First-principles data

Q: What does DFT-LDA give for a neutral S-on-P antisite defect (S_P) in a sheet of AuPS2 (supercell size: 32 atoms) (remark: doubtful: the moment doesn't fit the electron count, so bands are partly filled on this k-mesh)?
A: The net spin magnetisation per cell is 0.650 μB and the maximum spin magnetic moment on a single atom is 0.104 μB.

Task: estimate the optPBE-vdW result for a neutral Ga vacancy (V_Ga) (site 2 of 4) in Al2Ga4P5As (P3m1) (supercell size: 36 atoms) (remark: doubtful).
Answer: net spin magnetisation per cell 0.977 μB

Q: What does PBEsol+SOC give for a Si-for-As substitution (Si_As) in Sr2Cs2PAs (P4mm) (25% Si doping)?
A: The net spin magnetisation per cell is 0.995 μB and the maximum absolute local orbital moment is 0.000 μB.

Q: What does DFT (PBEsol) give for a Cl-for-O substitution (Cl_O) (site 4 of 4) in TiSrP2O8 (C2/c) (6.25% Cl doping)?
A: The net spin magnetisation per cell is 1 μB and the maximum spin magnetic moment on a single atom is 0.446 μB.

Task: estimate the optPBE-vdW result for a neutral interstitial Li atom (Li_i) in yttrium fluoride (P-3c1) (supercell size: 24 atoms).
Answer: net spin magnetisation per cell 1 μB and maximum spin magnetic moment on a single atom 0.249 μB

Task: estimate the DFT (PBEsol) result for a neutral O vacancy (V_O) (site 3 of 3) in SnMn4O8 (C2/m) (supercell size: 26 atoms) (remark: not the ground state).
Answer: net spin magnetisation per cell 32 μB and maximum spin magnetic moment on a single atom 3.592 μB

Q: What does r²SCAN+rVV10 give for Ag substituting for Rh in TiVRhGa (F-43m) (1 in 8)?
A: The net spin magnetisation per cell is 26 μB and the maximum spin magnetic moment on a single atom is 2.487 μB.

Q: What does DFT (PBEsol) give for an In-for-Cd substitution (In_Cd) in Cd2KCsSb2 (P-3m1) (1 of 8 replaced) (remark: doubtful: the moment doesn't fit the electron count, so bands are partly filled on this k-mesh)?
A: The net spin magnetisation per cell is 0.556 μB and the maximum spin magnetic moment on a single atom is 0.095 μB.

Q: What does DFT (r2SCAN) give for a Bi-for-S substitution (Bi_S) (site 2 of 7) in HgAg4Ge2S7 (Cc) (1 of 14 replaced) (remark: doubtful)?
A: The net spin magnetisation per cell is 0.999 μB.

Task: estimate the optB88-vdW result for a Ca-for-Y substitution (Ca_Y) in M'-yttrium tantalate (1 of 4 replaced) (remark: doubtful: the moment doesn't fit the electron count, so bands are partly filled on this k-mesh).
Answer: net spin magnetisation per cell 0.721 μB and maximum spin magnetic moment on a single atom 0.045 μB

Q: What does DFT (PBEsol) give for a Re-for-Zn substitution (Re_Zn) in IGZO (R3m) (1 of 4 replaced) (remark: doubtful)?
A: The net spin magnetisation per cell is 0.111 μB and the maximum spin magnetic moment on a single atom is 0.065 μB.

Q: What does DFT-LDA give for a neutral Se-on-Cr antisite defect (Se_Cr) in CrAsSe (Pca2_1) (supercell size: 24 atoms)?
A: The net spin magnetisation per cell is 20 μB and the maximum spin magnetic moment on a single atom is 3.260 μB.

Q: What does DFT (r2SCAN) give for Br substituting for S in Cu3VS3Se (R3m) (1 in 12)?
A: The net spin magnetisation per cell is 1 μB and the maximum spin magnetic moment on a single atom is 0.994 μB.

Q: What does DFT (r2SCAN) give for an As-for-C substitution (As_C) in BaCF (C2/m) (1 of 8 replaced)?
A: The net spin magnetisation per cell is 1 μB and the maximum spin magnetic moment on a single atom is 0.277 μB.

Q: What does BEEF-vdW give for Nb substituting for Bi in rhombohedral BiFeO3 (R3c) (1 in 8) (remark: doubtful: the moment doesn't fit the electron count, so bands are partly filled on this k-mesh)?
A: The net spin magnetisation per cell is 1.838 μB and the maximum spin magnetic moment on a single atom is 3.744 μB.

Q: What does hybrid DFT (HSE06) give for a neutral Sr vacancy (V_Sr) (5-fold site) in ScSr2O3F (P4/nmm) (supercell size: 28 atoms)?
A: The net spin magnetisation per cell is 2 μB.

Task: estimate the DFT-LDA result for a Mo-for-Mg substitution (Mo_Mg) in wurtzite magnesium telluride (1 of 24 replaced).
Answer: net spin magnetisation per cell 3.998 μB and maximum spin magnetic moment on a single atom 2.811 μB

Task: estimate the DFT-LDA result for a Ta-for-Cd substitution (Ta_Cd) in wurtz-stannite CdAg2SiS4 (1 of 4 replaced) (remark: doubtful).
Answer: net spin magnetisation per cell 0.150 μB and maximum spin magnetic moment on a single atom 0.042 μB

Q: What does DFT-LDA give for a Te-for-Cl substitution (Te_Cl) in La2CN3Cl (Cmmm) (1 of 4 replaced) (remark: doubtful)?
A: The net spin magnetisation per cell is 0.071 μB and the maximum spin magnetic moment on a single atom is 0.017 μB.

Q: What does r²SCAN+rVV10 give for a Nb-for-Ga substitution (Nb_Ga) in Ga2S2Te (I4_1md) (1 of 16 replaced)?
A: The net spin magnetisation per cell is 2 μB and the maximum spin magnetic moment on a single atom is 1.224 μB.

Task: estimate the MS-B86bl result for the neutral Zr self-interstitial (Zr_i) in strontium zirconate (C2/m) (supercell size: 40 atoms) (remark: doubtful: the moment doesn't fit the electron count, so bands are partly filled on this k-mesh).
Answer: net spin magnetisation per cell 1.334 μB and maximum spin magnetic moment on a single atom 0.472 μB

Task: estimate the SOGGA result for Ti substituting for Bi (site 1 of 2) in Sr2Bi2O7 (Imma) (1 in 8).
Answer: net spin magnetisation per cell 1 μB and maximum spin magnetic moment on a single atom 0.549 μB

Q: What does DFT (PBEsol) give for a Ge-for-B substitution (Ge_B) in low-pressure magnesium boron nitride (16.7% Ge doping)?
A: The net spin magnetisation per cell is 1 μB and the maximum spin magnetic moment on a single atom is 0.179 μB.

Task: estimate the DFT (PBEsol) result for Ag substituting for Sr (12-fold site) in Ruddlesden–Popper Sr3Ti2O7 (I4/mmm) (1 in 6).
Answer: net spin magnetisation per cell 0.936 μB and maximum spin magnetic moment on a single atom 0.172 μB

Task: estimate the DFT-LDA result for a neutral Ga vacancy (V_Ga) (site 3 of 3) in Ga3BN3P (P3m1) (supercell size: 32 atoms) (remark: doubtful: the moment doesn't fit the electron count, so bands are partly filled on this k-mesh).
Answer: net spin magnetisation per cell 1.999 μB and maximum spin magnetic moment on a single atom 0.210 μB

Task: estimate the DFT-LDA result for Nb substituting for S in BaMgS2O8 (R-3) (1 in 8).
Answer: net spin magnetisation per cell 1 μB and maximum spin magnetic moment on a single atom 0.166 μB

Q: What does MS1 give for an Ir-for-Ti substitution (Ir_Ti) in barium titanate (Amm2) (1 of 6 replaced)?
A: The net spin magnetisation per cell is 1 μB and the maximum spin magnetic moment on a single atom is 0.581 μB.

Q: What does r²SCAN-L give for a Zn-for-Nb substitution (Zn_Nb) in ferroelectric lithium niobate (R3c) (1 of 8 replaced)?
A: The net spin magnetisation per cell is 3 μB and the maximum spin magnetic moment on a single atom is 0.677 μB.

Task: estimate the optB88-vdW result for a neutral Cl vacancy (site 2 of 3) in MoS2Cl3 (P21/c) (24-atom cell).
Answer: net spin magnetisation per cell 1 μB and maximum spin magnetic moment on a single atom 0.844 μB

Task: estimate the r²SCAN+rVV10 result for an As-for-Mg substitution (As_Mg) in magnesium metasilicate post-perovskite (Cmcm) (1 of 6 replaced).
Answer: net spin magnetisation per cell 1 μB and maximum spin magnetic moment on a single atom 0.275 μB

Q: What does DFT (PBEsol) give for Ta substituting for W in Rb3NaW2O8 (P-3m1) (1 in 6)?
A: The net spin magnetisation per cell is 1 μB and the maximum spin magnetic moment on a single atom is 0.323 μB.

Q: What does DFT (PBEsol) give for Cr substituting for Co in CoOsF6 (R-3) (1 in 4) (remark: doubtful: two programs disagree under PBEsol)?
A: The net spin magnetisation per cell is 19 μB and the maximum spin magnetic moment on a single atom is 2.591 μB.